Ti2MoTe4 [C2/m] was studied in r2SCAN meta-GGA, where its net magnetic moment equals 0.0 μB/atom.

Al4GeO8 [C2/m] was studied in HSE06 hybrid DFT, where its net magnetic moment equals 0.0 μB/atom.

BaIrP [P213] was studied in r2SCAN meta-GGA, where its net magnetic moment equals 0.0 μB/atom.

Within r²SCAN+rVV10, AlGe2N3 [Pca21] is found to have a net magnetic moment of 0.0 μB/atom.

OsMgNdPbO6 [P21] was studied in r2SCAN meta-GGA (remark: 4f moments left out), where its net magnetic moment equals 0.0 μB/atom.

Bi6ZnNa [P3m1] was studied in r2SCAN meta-GGA, where its net magnetic moment equals 0.0 μB/atom.

GaIn2Mg [I4/mcm] was studied in r2SCAN meta-GGA, where its net magnetic moment equals 0.0 μB/atom.

Within r2SCAN meta-GGA, GaAl3O6 [Cm] is found to have a net magnetic moment of 0.0 μB/atom.

Within r2SCAN meta-GGA, Si2BAs [C222] is found to have a net magnetic moment of 0.0 μB/atom.

NiSi2O5 [Pbcm] was studied in r²SCAN+U, where its net magnetic moment equals 0.0 μB/atom.

Sn12Fe4Y3Na [Pm-3n] was studied in r2SCAN meta-GGA, where its net magnetic moment equals 0.0 μB/atom.

Within r²SCAN+U, Ni3CuCsO8 [P63/mmc] is found to have a net magnetic moment of 0.0 μB/atom.

Within r²SCAN+U, NiCu2O3 [C2/m] is found to have a net magnetic moment of 0.0 μB/atom.

Within r²SCAN+U+rVV10, CuCoO5As [Pnnm] is found to have a net magnetic moment of 0.0 μB/atom.

Within r2SCAN meta-GGA, Cu4I3Br [Pm] is found to have a net magnetic moment of 0.0 μB/atom.

FeLi2P4O12 [Pnma] was studied in HSE06 hybrid DFT (remark: the magnetic order is undecided), where its net magnetic moment equals 0.0 μB/atom.

Within DFT (PBEsol), Cd2K2OTe2 [I4/mmm] is found to have a net magnetic moment of 0.0 μB/atom.

Within r2SCAN meta-GGA, Sn2ZnCa [P3m1] is found to have a net magnetic moment of 0.0 μB/atom.

NO2 [P-1] was studied in rev-vdW-DF2, where its net magnetic moment equals 0.0 μB/atom.

Within r2SCAN meta-GGA, WSr2O4S [P4/mbm] is found to have a net magnetic moment of 0.0 μB/atom.

FeInO3 [P63mc] was studied in r²SCAN+U, where its net magnetic moment equals 0.0 μB/atom.

Within r2SCAN meta-GGA, InFeMg3N4 [P3m1] is found to have a net magnetic moment of 0.0 μB/atom.

Within r2SCAN meta-GGA, Mo2Ta2SiB6 [Cmmm] is found to have a net magnetic moment of 0.0 μB/atom.

Within r2SCAN meta-GGA, AlDy2RbO5 [P2] (remark: 4f moments left out) is found to have a net magnetic moment of 0.0 μB/atom.